DFT results

At the vdW-DF-cx level, the (001) surface plane of Nb1 Si1 (space group P213) (10.0 Å film) (remark: doubtful: it includes the strain energy of another functional's geometry) shows a γ_surf of 2.30 J/m2.
According to r²SCAN+D3(BJ)-ATM, the (101) surface plane of red copper oxide (space group P43212) (10.5 Å film) (remark: doubtful: the cells may differ in a second way, such as a distortion that only some of them made, so their differences needn't come from the stated change) has a γ_surf of 0.46 J/m2.
According to DFT-r2SCAN, the (001) surface plane of Bi1 O3 Sc1 (space group P21/c) (15.0 Å film) has a γ_surf of 0.50 J/m2.
At the DFT-PBEsol level, the (010) surface plane of Al5 Ti1 (space group C2/m) (12.8 Å film) shows a γ_surf of 1.00 J/m2.
At the r²SCAN+rVV10 level, the (100) surface plane of Sc3 Se1 Si1 (space group P21/m) (14.9 Å film) (remark: doubtful: it includes the strain energy of another functional's geometry) shows a γ_surf of 1.01 J/m2.
At the DFT-PBEsol level, the (001) surface plane of Ga1 Ir1 Sc1 (space group Pnma) (7.5 Å film) shows a γ_surf of 2.05 J/m2.
At the DFT (LDA) level, the (100) surface plane of Ga3 Y1 Zn1 (space group I4mm) (8.3 Å film) (remark: doubtful: it includes the strain energy of another functional's geometry) shows a γ_surf of 1.06 J/m2.
According to DFT-PBEsol, the (110) surface plane of Cu1 Ir1 Pd1 Ti1 (space group F-43m) (10.7 Å film) has a γ_surf of 2.16 J/m2.
According to DFT-r2SCAN, the (0001) surface of Li3As (space group P63/mmc) (7.8 Å film) has a γ_surf of 0.48 J/m2.
According to DFT-r2SCAN, the (100) surface plane of Co1 Mo3 Ni2 Si3 (space group Imm2) (7.4 Å film) has a γ_surf of 1.96 J/m2.
According to HSE12s, the (001) surface of Ni8SnAs2 (space group P-1) (18.0 Å film) (remark: doubtful: it includes the strain energy of another functional's geometry) has a γ_surf of 1.67 J/m2.
At the DFT-HSE06 level, the (100) surface of ScMo5 (space group Cmmm) (11.1 Å film) (remark: doubtful: it includes the strain energy of another functional's geometry) shows a γ_surf of 2.65 J/m2.
According to SevenNet-l3i5+D3(BJ) (machine-learned potential), the (100) surface of CdHg4Te5 (space group Imm2) (9.2 Å film) has a γ_surf of 0.26 J/m2.
According to r²SCAN+rVV10, the (100) surface plane of As2 Ga1 Ni7 (space group I4/mmm) (7.2 Å film) (remark: doubtful: the cells may differ in a second way, such as a distortion that only some of them made, so their differences needn't come from the stated change) has a γ_surf of 1.84 J/m2.
At the DFT-PBEsol level, the (010) surface of PtPd5Cu6 (space group Cmmm) (12.6 Å film) shows a γ_surf of 1.79 J/m2.
At the DFT-PBEsol level, the (001) surface plane of As1 Sn3 Te2 (space group C2/m) (6.6 Å film) shows a γ_surf of 0.34 J/m2.
According to HSEsol, the (001) surface plane of P1 Sc1 Ti1 (space group P4/nmm) (14.1 Å film) (remark: doubtful: it includes the strain energy of another functional's geometry) has a γ_surf of 1.34 J/m2.
According to DFT (LDA), the (010) surface of Ca2Ir2InSn3 (space group Cm) (6.5 Å film) (remark: doubtful: it includes the strain energy of another functional's geometry) has a γ_surf of 1.43 J/m2.
According to SevenNet-l3i5 (machine-learned potential), the (100) surface plane of Ba1 S1 Se2 (space group P-421m) (3.5 Å film) has a γ_surf of 0.30 J/m2.
According to DFT-PBEsol, the (11-20) surface plane of Ag1 Cu3 (space group R-3m) (5.3 Å film) has a γ_surf of 1.50 J/m2.
According to MACE-MPA-0+D3(BJ) (machine-learned potential), the (010) surface plane of H1 K1 O1 (space group P21/c) (9.8 Å film) has a γ_surf of 0.48 J/m2.
According to DFT-HSE06, the (110) surface plane of Au2 Mn1 Zn1 (space group Fm-3m) (4.4 Å film) (remark: doubtful: it includes the strain energy of another functional's geometry) has a γ_surf of 0.89 J/m2.
According to DFT-PBEsol, the (001) surface plane of Cu2 Li2 S4 Ti1 (space group I-42m) (11.2 Å film) has a γ_surf of 0.45 J/m2.
At the vdW-DF level, the (110) surface plane of Co1 In1 Ir1 Sc1 (space group F-43m) (6.7 Å film) (remark: doubtful: it includes the strain energy of another functional's geometry) shows a γ_surf of 1.50 J/m2.
According to WC, the (100) surface plane of Au1 I3 Na1 (space group C2/m) (11.0 Å film) (remark: doubtful: it includes the strain energy of another functional's geometry) has a γ_surf of 0.12 J/m2.
According to HSE12, the (10-10) surface plane of Ga3 Pt2 Sc3 (space group P-62m) (18.3 Å film) (remark: doubtful: it includes the strain energy of another functional's geometry) has a γ_surf of 1.72 J/m2.
At the MS-PBEl level, the (10-11) surface of YSi2 (space group P6/mmm) (7.8 Å film) (remark: doubtful: it includes the strain energy of another functional's geometry) shows a γ_surf of 0.50 J/m2.
At the DFT-HSE06 level, the (010) surface plane of Al2 Au1 Ti3 (space group Cmmm) (11.7 Å film) (remark: doubtful: it includes the strain energy of another functional's geometry) shows a γ_surf of 2.00 J/m2.
At the DFT-HSE06 level, the (100) surface plane of Ge2 Nb1 Ti2 (space group P4/mbm) (13.6 Å film) (remark: doubtful: it includes the strain energy of another functional's geometry) shows a γ_surf of 2.55 J/m2.
At the DFT-PBEsol level, the (100) surface plane of dinickel silicide (space group P4/nmm) (11.9 Å film) shows a γ_surf of 2.14 J/m2.
According to MACE-MPA-0 (machine-learned potential), the (100) surface plane of Br1 H1 K2 O1 (space group P21/m) (6.3 Å film) has a γ_surf of 0.22 J/m2.
At the PBEsol+D3 level, the (100) surface plane of As4 Cd1 Ge1 In2 (space group I-42m) (9.0 Å film) (remark: doubtful: it includes the strain energy of another functional's geometry) shows a γ_surf of 1.14 J/m2.